Computed values

crystal & symmetry & system & theory & remark & result \\
\hline
hydroxylated monoclinic ZrO$_{2}$($\bar{1}$11) surface (4.5 bridging OH/nm²) & - & O atom (in C6H18N3O3Zr; bonded to C and O) of the adsorbed product of the step O-Zr(NMe2)3* + O3 → O-Zr(NMe2)2(NMeCH2-OOOH)* (earlier: Zr(NMe2)4 binds at O-H and loses NMe2 as HNMe2), adsorbed at a surface density of 0.75 × 10¹⁴ per cm² & HSE06 ΔSCF on r²SCAN+rVV10 geometries & not checked against measurements; the product may have lower forms; less sure, as electrons probably drifted into a level that the hole pulls down & O 1s core-level shift (CLS) from O bonded to O in the free O$_{3}$ molecule -3.29 eV \\
β-Si$_{3}$N$_{4}$ & - & rhenium replacing silicon (Re$_\text{Si}$), N↑ − N↓ equivalent to 0 μB at q = -1 and 1 μB at q = -2, higher-lying local minimum at q = -1 & HSE06 + one-dimensional multiphonon theory & one charge is never the lowest (negative U); from an extrapolated curve; other routes probably dominate; such values missed their lab check badly, and real capture can be far faster & σ$_{p}$(T = 300 K) for direct multiphonon capture of a hole at a defect of charge -2 9.7e-21 cm²; σ$_{p}$(T = 150 K) for direct multiphonon capture of a hole at a defect of charge -2 4.1e-21 cm²; σ$_{p}$(T = 450 K) for direct multiphonon capture of a hole at a defect of charge -2 3.4e-20 cm²; C$_{p}$ (300 K, direct multiphonon capture, defect charge q = -2 before capture) 1.1e-13 cm³/s; E$_{a}$(σ$_{p}$) near 300 K, q = -2 before capture 0.06 eV \\
surface reaction H$_{2}$* + F* → HF* + H* on the Si/Ti-terminated Ti$_{5}$Si$_{3}$(0001) surface & - & - & rev-vdW-DF2 & this method missed its lab check; the program warned about an electronic state; a much lower path may exist & energy barrier measured from the isolated adsorbed reactants 2.81 eV \\
dimethylamine adsorbed on an adsorbate-free Ru(0001) surface & - & associative (non-dissociative) adsorption at 0.99 nm⁻² & vdW-DF2 & the same calculation in r2SCAN+rVV10 missed its lab check & ΔE$_{ads}$ (negative means binding) -1.05 eV \\
the aqueous cleavage of the Si-Ge bond of SiH2(GeH3)-GeH3 (a cluster model of SiGe) by F⁻ with NH4⁺ & - & 3 further explicit waters, etchant at 1 mol/L, its parts already together, direct path with no adduct & LC-ωPBE-D3(BJ)/SMD//B3LYP-D4 & this method missed its lab check; the change with temperature is unreliable; rough, as its top isn't a saddle; a lower path may exist; ωB97M-V's barriers for Ge and SiGe are far above those from measured etch rates & log10 k (Eyring, per bond, k in s⁻¹, 80 °C, 1 M preassociated etchant) -5.5 \\
(101) surface of α-cristobalite SiO$_{2}$ with 4.9 Q³ silanols/nm² & - & band of the antisymmetric Si-O stretch of O bonded to two Si (one mode per cell) at the reacting site after the step O-H* + SiMe2(NMe2)2 → O-SiMe2(NMe2)* + HNMe2, 1.6 nm² surface cell & GGA-PBEsol & not checked against measurements; the product may have lower forms & out-of-plane IR intensity per cell 240 km/mol \\
native oxide of tungsten, modeled as amorphous WO$_{3}$ with 4.1 OH per nm² & - & reaction O-H* + MoO2Cl2 → O-MoO2Cl* + HCl at a full inhibitor layer of ethanol (bound by EtOH + OH* → C2H5O* + H2O; 3.4 per nm²), cell footprint 1.46 nm², gas pressure set to 10 Pa & transition-state theory on r²SCAN+rVV10 & not checked against measurements; one patch of a glass that a learned potential made; with estimated vibrations & Arrhenius activation energy at 400 °C, relative to the adsorbed state 1.10 eV; log10 of the attempt frequency for reaction from the adsorbed state in s⁻¹ at 400 °C 13.2; lg(k/s⁻¹) for the reaction starting from the adsorbed state, 400 °C 5.0; log k$_{b}$ (base 10, backward reaction, s⁻¹) at 400 °C 10.5; base-10 logarithm of the reactive sticking coefficient, 400 °C -6.6 \\
atomic F adsorbed on Si-terminated MnP-type RhSi(011) (axes b < a < c) & - & - & rev-vdW-DF2 & - & shortest interfacial F–Si bond, adsorbate F to surface Si 1.62 Å \\
AuBe5 & F-43m & r2SCAN structure & PBEsol + Boltzmann transport with a constant mean free path & the same calculation in r2SCAN missed its lab check & ordinary Hall effect (OHE) coefficient at 295 K (weak field, negative for electrons) -1.32 ×10⁻¹⁰ m³/C \\
amorphous oxide with a metal composition of In:Ga:Zn = 3:1:1 & - & In atom (bonded to 6 O at 2.10 to 2.28 Å), defect-free, melt-quenched sample 1 & HSE06 on r²SCAN geometries & such values missed their lab check, which had only other elements; a learned potential made the glass & ¹¹⁵In quadrupolar coupling constant C_Q -235 MHz \\
hydroxylated α-Al$_{2}$O$_{3}$(0001) slab carrying 15.3 bridging OH groups per square nanometer of surface & - & Cl atom (bonded to Al; accepting 2 H bonds from O) of intact adsorbed AlMe2Cl, adsorbed at a surface density of 0.73 × 10¹⁴ per cm² & HSE06 ΔSCF on r²SCAN+rVV10 geometries & not checked against measurements & core-level Cl 2p3/2 binding-energy shift (relative to Cl bonded to Al in gaseous AlMe2Cl) -2.64 eV \\
initially clean Ge(100)-p(2×2) with buckled dimers after adsorption of 1.6 N atoms per nm² & - & reaction N(g) → N(surface), 1.28 nm² supercell & HSE06//r²SCAN+rVV10 & r2SCAN+rVV10 missed its lab check on metals; a rebuilt layer, which a real surface needn't reach & mean reaction energy between zero coverage and this coverage -4.47 eV \\